DFT results

Crystal; Case; Functional; Remark; Log10 of the uptake rate on oxidised W over that on SiO2 (150 °C); Log10 of the uptake rate on oxidised W over that on SiO2 (250 °C); Log10 of the uptake rate on oxidised W over that on SiO2 (350 °C)
amorphous WO3 with 4.1 OH per nm² (a model of tungsten's native oxide) versus amorphous SiO2 with 4.1 OH per nm²; initial uptake of (cyclopentadienyl)tris(dimethylamido)hafnium with no inhibitor, precursor at 10 Pa; transition-state theory on optB88-vdW//r2SCAN+rVV10 (no better than guessing on published processes); "r2SCAN+rVV10 missed its lab check on sticking probabilities; first steps on ideal surfaces, not a film's selectivity; one patch of a glass that a learned potential made; the slab has a lower form; this approach missed its lab check on selectivity; uptake on oxidised W may be too high"; 0.0; 0.0; 0.0